DFT results

* clean (0001) facet of Ru, reaction C3H7O* → C3H6O + H* at a full inhibitor layer of isopropanol (bound by iPrOH → C3H7O* + ½ H2; 3.8 per nm²), surface cell area 1.57 nm²: r²SCAN+rVV10 Bader charge of the reacting C atom at the transition state 0.89 e, Bader charge of the reacting O atom at the transition state -1.20 e, Bader charge of the reacting H atom at the transition state -0.23 e
* amorphous In-Ga-Zn oxide (In:Ga:Zn = 4:1:1), Zn atom (bonded to 4 O; 3.97 Å from the defect) at interstitial H (charge -1; as H on metal; nearest metals Zn at 1.6 Å, In at 1.8 Å, In at 3.0 Å, Ga at 3.2 Å and In at 3.2 Å): r²SCAN (remark: such values missed their lab check; a learned potential made the glass; usually not the lowest form at this charge) ⁶⁷Zn quadrupolar coupling constant C_Q -15.8 MHz, electric field gradient asymmetry parameter 0.64
* alpha-quartz silicon dioxide, H<sub>i</sub>-Ga<sub>Si</sub> complex, charge -1, spin 1/2, about C1 symmetry, nucleus: O with 2 Si at 1.60 Å, 2.89 Å from the atom with the most spin: r²SCAN on HSE06 geometries (remark: this charge is never the stable one) ¹⁷O quadrupole coupling constant -5.54 MHz, N↑ − N↓ in the atom's Voronoi cell 0.092 electrons
* interstitial hydrogen at the coincidence-lattice interface between Si-terminated NiSi<sub>2</sub>(111) and Si-terminated 3C-SiC(111), areal solute density 1/1.13 nm⁻², commensurate 9:13 surface cells, θ = 13.9°, ε(SiC) = 2.9%, 2.9%: r²SCAN (remark: this method missed its lab check; an idealized interface, with no sites tried inside the SiC; the conductor would break within itself first) ΔW<sub>sep</sub> per solute atom (Rice-Wang), solute on the NiSi<sub>2</sub> fracture surface, negative for embrittlement -0.82 eV, ΔW<sub>sep</sub>/A, solute on the NiSi<sub>2</sub> fracture surface -0.12 J/m²
* a-InGaZnO<sub>4</sub> (cooling rate 270 K/ps), O atom (bonded to 1 In and 2 Zn; 3.49 Å from the defect) at interstitial H (charge +1; as a hydroxyl; nearest metals In at 2.4 Å, In at 2.6 Å, Zn at 2.8 Å, Zn at 2.8 Å and Ga at 2.8 Å): r²SCAN (remark: such values missed their lab check; a learned potential made the glass) C_Q(¹⁷O) 2.54 MHz, electric field gradient asymmetry parameter 0.47
* a-HfO<sub>2</sub> with chemisorbed Ru(EtCp) (OH: 6.7 nm⁻², bound through O, formed from Ru(EtCp)2 + O-H* with EtCpH released), reaction Ru(EtCp)* + H2 → RuH* + EtCpH, surface cell area 1.19 nm²: r²SCAN+rVV10 (remark: not checked against measurements; one patch of a glass that a learned potential made; other bonds change too) E(separated products) − E(separated reactants) 2.54 eV
* wurtzite-type GaN with magnesium substituted on 4.17% and titanium on 4.17% of the cation sites, no applied stress, one quasirandom Ga<sub>44</sub>Mg<sub>2</sub>Ti<sub>2</sub>N<sub>48</sub> supercell, single-domain homogeneous reversal by way of the h-BN-type structure: r²SCAN (remark: not checked against measurements) ferroelectric switching barrier 431.0 meV per formula unit, energy offset of the reversed-polarization state from the starting state, without dopant migration 0.7 meV per formula unit, c-axis spontaneous polarization, half the polarization change on switching 132.1 μC/cm²
* PO adsorbed on Mo(321): RPBE//rev-vdW-DF2 (remark: the same calculation in rev-vdW-DF2 missed its lab check) formation energy relative to H<sub>2</sub>O(g), PH<sub>3</sub>(g) and H<sub>2</sub>(g) -2.27 eV